Simulation summary

Compound	Space group	System	Method	Remark	Result
the reaction AlCl2I* → AlClI* + Cl* on Al-terminated D023-ZrAl3(110)	-	-	optB88-vdW//rev-vdW-DF2	the same calculation in rev-vdW-DF2 missed its lab check	activation barrier from the adsorbed reactant 0.09 eV; energy of the transition state relative to the gas-phase reactant -2.23 eV
hydroxylated monoclinic HfO2(001) with 7.6 bridging OH per nm²	-	ordered monolayer of the silanetriol C18H40O3Si (O-H* + R-Si(OH)3 → O-Si(OH)2R* + H2O, R = octadecyl), 3.79 molecules per nm², 1 per cell	optB88-vdW on rev-vdW-DF2 geometries	not checked against measurements; the silanes aren't cross-linked	reaction energy per molecule (from the uncoated surface and the gas, negative if favourable) -3.25 eV
amorphous SiO2 with a surface OH density of 4.1 nm⁻²	-	band of the symmetric Si-O stretch of O bonded to C and Si (mixed with the symmetric Si-O stretch of O bonded to two Si; motion of the slab's own bonds; one mode per cell) at the reacting site after the step O-H* + Si(nPr)(OMe)3 → O-Si(OMe)3* + C3H8, 1.5 nm² cell	r2SCAN+rVV10	not checked against measurements; one small patch, and a learned potential made the glass; the product may have lower forms; less sure, as it couples to atoms that were held	infrared intensity (per cell, field normal to the surface) 0.7 km/mol
nickel disilicide	No. 225	vacancy-mediated migration of Cu, on Ni's site, paired with a vacancy of Ni	PBEsol on r2SCAN geometries	the same calculation in r2SCAN missed its lab check; an upper bound	activation energy of diffusion at a fixed vacancy concentration 3.07 eV
pristine Rh(111)	-	surface Rh atom (bonded to 9 Rh, and to Si of the adsorbate; 0.1 Å above the adsorbate-free surface's top heavy atom) beside the adsorbed product of the step SiCl4 → SiCl3* + Cl*, coverage 1.01 per nm²	r2SCAN+rVV10	the product may have lower forms	shortest bond length Rh-Rh 2.65 Å; longest bond length Rh-Rh 2.72 Å; bond length Rh-Si (to the adsorbate) 2.22 Å
amorphous In-Ga-Zn-O (In:Ga:Zn = 1:4:1)	-	Ga atom (bonded to 4 O; 3.90 Å from the defect) at interstitial H (charge -1; as a hydroxyl; nearest metals Ga at 2.5 Å, Ga at 2.6 Å, In at 2.8 Å, Ga at 2.8 Å and Ga at 3.6 Å)	DFT-r2SCAN	such values missed their lab check; a learned potential made the glass; metals trap two of the electrons, and in HSE06 such forms are almost never as stable as charge +1	quadrupole coupling C_Q of ⁷¹Ga 20.1 MHz; field-gradient asymmetry η 0.34
the product complex of the gas-phase protolysis Rh(EtCp)(CO)2 + CH3OH → Rh(CH3O)(CO)2 + EtCpH	-	singlet; EtCpH: 1-ethylcyclopentadiene	PBE0-D3(BJ)//ωB97X-D3(BJ)	not checked against measurements	enthalpy at 298 K relative to the separated reactants 71.5 kJ/mol
cubic diamond (carbon)	-	Ge at a substitutional site next to a C self-interstitial, in its lowest form at each charge	DFT-r2SCAN	-	relaxation volume (charge -1, Fermi level at the valence band top) 21.6 Å³; relaxation volume (charge -1, Fermi level at the conduction band bottom) 20.8 Å³; slope of the formation energy with tensile biaxial strain in the (001) plane (charge -1, Fermi level at the valence band top, minimum over orientations) -1300 meV/%; slope of the formation energy with tensile biaxial strain in the (001) plane (charge -1, Fermi level at the valence band top, maximum over orientations) -657 meV/%; slope of the formation energy with tensile strain under uniaxial stress along [110] (charge -1, Fermi level at the valence band top, minimum over orientations) -702 meV/%; slope of the formation energy with tensile strain under uniaxial stress along [110] (charge -1, Fermi level at the valence band top, maximum over orientations) -272 meV/%